Calculated properties

clean (111) facet of Cu, bis(ethylcyclopentadienyl)ruthenium adsorbed on a full inhibitor layer of thiophene (bound by thiophene → C4H3S* + ½ H2; 4.7 per nm²), 1.48 nm² supercell / r²SCAN+rVV10 / d<sub>min</sub>(Ru_molecule–H_inhibitor) 2.91 Å / z(Ru, precursor) − z(top heavy atom, undisturbed layer) 3.0 Å / total Bader charge of the adsorbed molecule 0.00 e
clean (0001) facet of Ru, H2O adsorbed on a full inhibitor layer of isopropanol (bound by iPrOH → C3H7O* + ½ H2; 3.8 per nm²), 1.57 nm² supercell / transition-state theory on r²SCAN+rVV10 (remark: this method missed its lab check on layers' densities and losses; includes a rearrangement of the surface) / activation energy of non-dissociative desorption at 250 °C (Arrhenius) 0.56 eV / log10 of the prefactor of molecular desorption in s⁻¹ at 250 °C 16.9 / log10 of the first-order rate constant for molecular desorption in s⁻¹ at 150 °C 10.2 / log10 of the first-order rate constant for molecular desorption in s⁻¹ at 250 °C 11.5 / log10 of the first-order rate constant for molecular desorption in s⁻¹ at 350 °C 12.3 / log10 of the first-order rate constant for molecular desorption in s⁻¹ at 450 °C 12.9
amorphous HfO<sub>2</sub> with 6.7 OH per 100 Å² of surface, H2O adsorbed on a full inhibitor layer of trimethoxy(phenyl)silane (bound by SiPh(OMe)3 + H* → SiC8H11O2* + CH4O; 2.5 per nm²), 1.19 nm² surface unit cell, gas-phase pressure of 10 Pa / transition-state theory on r²SCAN+rVV10 (remark: this method missed its lab check on layers' densities and losses; one patch of a glass that a learned potential made) / log10 θ<sub>eq</sub> of the intact molecule at 250 °C, neglecting reactions -5.1
clean (110) facet of W, reaction WOCl4 → WOCl3* + Cl* at a full inhibitor layer of (dimethylamino)trimethylsilane (bound by SiMe3(NMe2) → SiC5H14N* + ½ H2; 2.0 per nm²), less one molecule per cell,, 1.48 nm² surface unit cell, gas-phase pressure of 10 Pa / transition-state theory on rev-vdW-DF2//r²SCAN+rVV10 (remark: not checked against measurements; an upper limit; with estimated vibrations) / common logarithm of the net per-site reaction rate in s⁻¹ at 250 °C, competition from other reactions ignored 4.1 / common logarithm of the net per-site reaction rate in s⁻¹ at 400 °C, competition from other reactions ignored 4.0 / common logarithm of the net per-site reaction rate in s⁻¹ at 550 °C, competition from other reactions ignored 4.0
bare TiN(100), reaction [C4H3S]* + Mo(CO)6 → [C4H3S]Mo(CO)5* + CO at a full inhibitor layer of thiophene (bound by thiophene → C4H3S* + ½ H2; 3.9 per nm²), 1.78 nm² cell / optB88-vdW//r²SCAN+rVV10 (remark: not checked against measurements; other bonds change too) / reaction energy to the adsorbed products, relative to the separated reactants 0.55 eV / reaction energy between isolated reactants and isolated products 0.42 eV
OCH<sub>3</sub>-functionalized α-cristobalite SiO<sub>2</sub>(101) (4.9 groups nm⁻²), MoOCl4 adsorbed, 1.63 nm² supercell / transition-state theory on optB88-vdW//r²SCAN+rVV10 (remark: not checked against measurements) / activation energy of non-dissociative desorption at 250 °C (Arrhenius) 0.67 eV / log10 of the first-order rate constant for molecular desorption in s⁻¹ at 150 °C 9.4 / log10 of the first-order rate constant for molecular desorption in s⁻¹ at 250 °C 10.9 / log10 of the first-order rate constant for molecular desorption in s⁻¹ at 350 °C 11.9 / log10 of the first-order rate constant for molecular desorption in s⁻¹ at 450 °C 12.6
amorphous Si3N4 with 4.3 F and 4.3 NH per nm², reaction F* + Hf(NEtMe)4 → NEtMe* + HfF(NEtMe)3 (Hf(NEtMe)4 = tetrakis(ethylmethylamido)hafnium), 1.16 nm² cell, gas at 10 Pa / transition-state theory on HSE06-D3(BJ)//r²SCAN+rVV10 (remark: r2SCAN+rVV10 missed its lab check on sticking probabilities; crowded by its periodic images; its edge-sharing tetrahedra may be unusually reactive; one patch of a glass that a learned potential made; the slab has a lower form; with estimated vibrations) / log10[k(250 °C)/s⁻¹] for the adsorbed precursor state reacting 2.9
clean (0001) facet of Co, reaction C4H10O3P* → C4H10O2P* + O* at a full inhibitor layer of butylphosphonic acid (bound by BuPO3H2 → PC4H10O3* + ½ H2; 5.4 per nm²), 1.47 nm² supercell / r²SCAN+rVV10 / d<sub>TS</sub>(P–O) of the bond cleaved in the reaction 1.95 Å / lower bound on the saddle-point imaginary frequency 244 cm^-1 / ZPE correction to E<sub>a</sub> -0.06 eV